DFT results

Cd2MnPN4 (space group Fmm2, No. 42); r²SCAN; Hill shear modulus: 66.71 GPa; Young's modulus (Voigt–Reuss–Hill average): 175.5 GPa; maximum zone-centre phonon frequency ω_max of the modelled cell: 863.9 cm^-1; maximum site-projected spin moment: 3.499 μB; Voigt-Reuss-Hill Poisson ratio ν_VRH: 0.316; longitudinal wave velocity of the polycrystalline aggregate: 6.372 km s⁻¹
LuOH (space group R-3m); GGA-PBEsol; Hill shear modulus: 63.03 GPa; Young's modulus (Voigt–Reuss–Hill average): 162.1 GPa; C11: 228.6 GPa; C12: 104.3 GPa; C13: 72.54 GPa
Co4RuAl3 (space group P4mm, No. 99); PET-OMat-S (machine-learned potential); Hill shear modulus: 68.32 GPa; Young's modulus (Voigt–Reuss–Hill average): 179.9 GPa; C11: 200.8 GPa; C12: 167.0 GPa; C13: 125.8 GPa; C33: 232.1 GPa
Cu2SiS2Te (space group Imm2, No. 44), at the lattice parameters of Cu2GeS2Te; r²SCAN; Hill shear modulus: 33.65 GPa; Young's modulus (Voigt–Reuss–Hill average): 85.60 GPa; Voigt-Reuss-Hill Poisson ratio ν_VRH: 0.272; longitudinal wave velocity of the polycrystalline aggregate: 4.830 km s⁻¹; S-wave velocity of the polycrystalline material: 2.704 km s⁻¹
Pd5PbSb (space group P4/mmm, No. 123); PET-MAD-S 1.6 (machine-learned potential); Hill shear modulus: 38.71 GPa; Young's modulus (Voigt–Reuss–Hill average): 105.2 GPa; C11: 164.4 GPa; C12: 100.7 GPa; C13: 108.4 GPa; C33: 152.2 GPa
ZnHg4S4Se (space group P1, No. 1); PET-OMat-S (machine-learned potential); Hill shear modulus: 18.41 GPa; Young's modulus (Voigt–Reuss–Hill average): 49.21 GPa; Voigt-Reuss-Hill Poisson ratio ν_VRH: 0.336; longitudinal wave velocity of the polycrystalline aggregate: 3.308 km s⁻¹; S-wave velocity of the polycrystalline material: 1.643 km s⁻¹; ΘD (elastic): 184.9 K
Ag2AlF5 (space group Immm, No. 71); GGA-PBEsol; Hill shear modulus: 21.72 GPa; Young's modulus (Voigt–Reuss–Hill average): 59.46 GPa; Voigt-Reuss-Hill Poisson ratio ν_VRH: 0.369; longitudinal wave velocity of the polycrystalline aggregate: 4.363 km s⁻¹; S-wave velocity of the polycrystalline material: 1.989 km s⁻¹
Sc3Hf2NbIr6 (space group Cmmm, No. 65); MACE-MPA-0 (machine-learned potential); Hill shear modulus: 60.36 GPa; Young's modulus (Voigt–Reuss–Hill average): 162.9 GPa; Voigt-Reuss-Hill Poisson ratio ν_VRH: 0.349; longitudinal wave velocity of the polycrystalline aggregate: 4.287 km s⁻¹; S-wave velocity of the polycrystalline material: 2.062 km s⁻¹; ΘD (elastic): 268.7 K